transition-state theory on r2SCAN+rVV10 gives RuO4 adsorbed on a full inhibitor layer of octylphosphonic acid (bound by OctPO3H2 + NH2* → PC8H18O3* + NH3; 4.3 per nm²), less one molecule per cell, on a-Si₃N₄ with 4.3 NH₂/nm² and 4.3 NH/nm² (1.16 nm² cell, gas at 10 Pa) (remark: not checked against measurements; one patch of a glass that a learned potential made; the reference layer relaxed to a lower form; the slab has a lower form; with estimated vibrations) a base-10 logarithm of the equilibrium fractional coverage of the intact adsorbate at 250 °C, without reactions of -8.3.

transition-state theory on r2SCAN+rVV10 predicts that MoCl5 adsorbed on a full inhibitor layer of 1-octanethiol (bound by OctSH → C8H17S* + ½ H2; 5.9 per nm²) on bare Mo(110) (1.54 nm² cell, gas at 10 Pa) (remark: not checked against measurements; the adsorbed precursor is ionized, so this holds only at about one per cell; with estimated vibrations) has a base-10 logarithm of the equilibrium fractional coverage of the intact adsorbate at 400 °C, without reactions of -4.3.

transition-state theory on ωB97M-V//r2SCAN+rVV10 gives MoO2Br2 adsorbed on a full inhibitor layer of acetic acid (bound by AcOH + OH* → C2H3O2* + H2O; 3.4 per nm²), less one molecule per cell, on a-SiO₂ (4.1 OH/nm²) (1.45 nm² cell, gas at 10 Pa) (remark: not checked against measurements; one patch of a glass that a learned potential made; the slab has a lower form; with estimated vibrations) a base-10 logarithm of the equilibrium fractional coverage of the intact adsorbate at 400 °C, without reactions of -7.0.

transition-state theory on ωB97M-V//r2SCAN+rVV10 predicts that PCl3 adsorbed on Cl-capped silicon (100)-(2×1) surface, one Cl on each atom of the dimers (1.18 nm² cell, gas at 10 Pa) (remark: not checked against measurements) has a base-10 logarithm of the equilibrium fractional coverage of the intact adsorbate at 250 °C, without reactions of -9.4.

transition-state theory on rev-vdW-DF2//r2SCAN+rVV10 predicts that bis(cyclopentadienyl)ruthenium adsorbed on a full inhibitor layer of pyridine (bound by pyridine → C5H4N* + ½ H2; 4.5 per nm²), less one molecule per cell, on clean (100)-oriented TiN surface (1.78 nm² cell, gas at 10 Pa) (remark: not checked against measurements; with estimated vibrations) has a base-10 logarithm of the equilibrium fractional coverage of the intact adsorbate at 250 °C, without reactions of -8.4.

transition-state theory on r2SCAN+rVV10 gives AlCl3 adsorbed on a full inhibitor layer of aniline (bound by aniline → C6H6N* + ½ H2; 2.0 per nm²) on clean W(110) (1.48 nm² cell, gas at 10 Pa) (remark: not checked against measurements; with estimated vibrations) a base-10 logarithm of the equilibrium fractional coverage of the intact adsorbate at 250 °C, without reactions of 0.0.

transition-state theory on r2SCAN+rVV10 predicts that HfCl4 adsorbed on a full inhibitor layer of isopropanol (bound by iPrOH → C3H7O* + ½ H2; 3.8 per nm²), less one molecule per cell, on clean Ru(0001) (1.57 nm² cell, gas at 10 Pa) (remark: not checked against measurements; the inhibitors move aside, over an unknown barrier; with estimated vibrations) has a base-10 logarithm of the equilibrium fractional coverage of the intact adsorbate at 250 °C, without reactions of 0.0.

transition-state theory on rev-vdW-DF2//r2SCAN+rVV10 predicts that tetrakis(dimethylamido)hafnium adsorbed on NH₂/NH₃-terminated AlN(0001), with NH₂ on 3/4 and NH₃ on 1/4 of the topmost Al atoms (1.00 nm² cell, gas at 10 Pa) (remark: not checked against measurements; the polar slab has an unscreened field) has a base-10 logarithm of the equilibrium fractional coverage of the intact adsorbate at 250 °C, without reactions of -10.7.